{"compound": "Ti5Te4", "space_group": "I4/m", "system": "neutral Ti antisite on the Te site, 27-site supercell", "method": "GGA-PBEsol", "average displacement of first-nearest-neighbor atoms away from the defect site [angstrom]": -0.080, "largest atomic shift in the host crystal [angstrom]": 0.173}
{"compound": "GaAl3P3As", "space_group": "Cm", "system": "neutral P vacancy (next to 2 Al and 2 Ga), -1% biaxial epitaxial strain on (001) (ordered-phase indexing), 32-atom simulation cell", "method": "GGA-PBEsol", "average displacement of first-nearest-neighbor atoms away from the defect site [angstrom]": -0.238, "largest atomic shift in the host crystal [angstrom]": 0.574}
{"compound": "InYSc2N4", "space_group": "Pmm2", "system": "neutral Y vacancy, 32-site supercell", "method": "GGA-PBE", "average displacement of first-nearest-neighbor atoms away from the defect site [angstrom]": 0.128, "largest atomic shift in the host crystal [angstrom]": 0.234}
{"compound": "GeSi5N8", "space_group": "Pm", "system": "neutral N vacancy (site 5 of 8), 28-site supercell", "method": "GGA-PBEsol", "average displacement of first-nearest-neighbor atoms away from the defect site [angstrom]": -0.052, "largest atomic shift in the host crystal [angstrom]": 0.079}
{"compound": "HfN", "space_group": "P6_3/mmc", "system": "neutral N vacancy, 36-site supercell", "method": "GGA-PBEsol", "average displacement of first-nearest-neighbor atoms away from the defect site [angstrom]": 0.026, "largest atomic shift in the host crystal [angstrom]": 0.073}
{"compound": "PtSTe", "space_group": "P3m1", "system": "neutral Pt antisite on the S site, 27-site supercell", "method": "PBE+D3(BJ)", "average displacement of first-nearest-neighbor atoms away from the defect site [angstrom]": 0.048, "largest atomic shift in the host crystal [angstrom]": 0.181}
{"compound": "Ga2AlN3", "space_group": "P6_3mc", "system": "neutral Ga vacancy (site 2 of 2), 48-site supercell", "method": "GGA-PBE", "average displacement of first-nearest-neighbor atoms away from the defect site [angstrom]": 0.182, "largest atomic shift in the host crystal [angstrom]": 0.227}
{"compound": "ScTaMo4", "space_group": "F-43m", "system": "neutral Mo vacancy, 24-site supercell", "method": "GGA-PBE", "average displacement of first-nearest-neighbor atoms away from the defect site [angstrom]": -0.150, "largest atomic shift in the host crystal [angstrom]": 0.163}